DFT results

At the PBE+U level, orthorhombic K2EuSb5 (Cmc21) shows an a of 8.754 angstrom, a b of 11.06 angstrom and a lattice parameter c of 12.03 angstrom. According to MACE-MPA-0 (machine-learned potential), In2NP (P3m1) has a cell volume per atom of 21 Å³/atom. According to LDA, In6AlBN8 (P-42m) (remark: doubtful: the gap is so narrow that the bands may be inverted) has an electron effective mass of 0.09 mₑ. At the PBEsol level, cubic Ni3O4 (Fd-3m) (+2.4% [001]/[110] shear strain) shows a computed energy gap of 0.0 eV. According to PBE, zinc-blende gallium nitride (pressurized to 3 GPa) has a direction-averaged hole mass mh (harmonic mean) of 0.346 mₑ. Measurements on GaN (hexagonal, P63mc) at ambient pressure find a hole mass of 0.6 m_e (298 K). At the PBE+U level, monteponite (cadmium oxide) shows a G_Hill of 52.10 GPa, a Young's modulus (Voigt–Reuss–Hill average) of 138.1 GPa, a ν (Hill average) of 0.325, a polycrystalline P-wave velocity of 5.076 km s⁻¹, a transverse sound velocity vt of the polycrystalline aggregate of 2.583 km s⁻¹ and a Debye temperature ΘD from the average sound velocity of 360.6 K. Measurements on it find a Debye temperature of 255 K (NaCl structure, diffraction, divalent-ion scattering factors, X-ray Debye-Waller factors). At the PBE level, triclinic CuSc2Al3O8 (P1) shows an electron effective mass of 0.52 mₑ. According to mBJ, monoclinic PbWO5 (Pm) has an electron effective mass of 0.46 mₑ. According to PBE, trigonal ZrMoN2 (P-3m1) has a c13 of 171.9 GPa, a c33 of 657.3 GPa and a c44 of 209.1 GPa. At the SCAN level, CaB2PtO6 (R-3) (+1% biaxial strain in the (10-10) plane) (remark: doubtful) shows a direction-averaged hole mass mh (harmonic mean) of 2.170 mₑ. At the r²SCAN level, ZrTaNb2N4 (P3m1) (+1.2% biaxial strain in the (0001) plane) shows a cell volume per atom of 11 Å³/atom. According to PBE0, rhombohedral ordered Mg0.75Zn0.25O (R-3m) has a computed energy gap of 5.9 eV. According to PBE, cubic beryllium (Im-3m) (remark: doubtful: it includes the strain energy of another functional's geometry) has a ΔE vs. HCP of 100.7 meV per atom. At the PBEsol level, orthorhombic barium hydride (Pnma) shows a min. optical phonon freq. at Γ (imag. as negative) of 62.40 1/cm, an orientationally averaged electronic relative permittivity εr,∞ of 4.598 and a long-wavelength index of refraction (isotropic average) of 2.144. At the PBE level, a sheet of SnSe2 shows a CBM depth below vacuum of 5.2 eV. According to PBE+U, orthorhombic Gd5Pd2In4 (Pbam) has a magnetic moment per atom of 3.4 Bohr magnetons per atom. At the HSE06@PBE level, a 2D form of SnPbSSe (isotropic in-plane strain of +1.5%) shows a computed energy gap of 1.2 eV. According to AM05, hexagonal MnFe3 (P-6m2) (remark: doubtful: it includes the strain energy of another functional's geometry) has a relative total energy (Cmmm phase taken as zero) of -92.85 meV per atom. At the SCAN level, rhombohedral AgVTe2 (R-3m) (remark: not the ground state; doubtful: it includes the strain energy of another functional's geometry) shows a formation enthalpy of -0.2 eV/atom. At the rigid-ion Morse (force field) level, rhombohedral ordered Sr0.5Ca0.5O (R-3m) (remark: without LO-TO splitting) shows a maximum zone-center phonon frequency (no LO-TO splitting) of 509 1/cm. At the PET-OMat-S (machine-learned potential) level, cubic ZnFe2Se4 (Fd-3m) (remark: not the ground state) shows a formation enthalpy of -0.3 eV/atom. At the r2SCAN+D3(BJ)-ATM level, orthorhombic potassium trisulfide (Cmc21) (+3% biaxial strain parallel to (001), zero out-of-plane strain) shows a strain energy of 7.390 meV per atom and an average in-plane stress (σxx + σyy)/2 (tensile > 0) of 1.373 GPa. According to PBE, skutterudite iron triantimonide has a volumetric mass density of 7.224 g/cc, an average distance from each atom to its closest neighbor of 2.553 angstrom, an a of 9.183 angstrom and a mean distance d_avg of the 6 nearest atoms from the Fe site of 2.553 angstrom. Experiment gives it a = 9.212 Å (skutterudite). At the LDA level, hexagonal boron nitride ((0001) plane strained biaxially by +3%) shows an electron effective mass of 0.50 mₑ.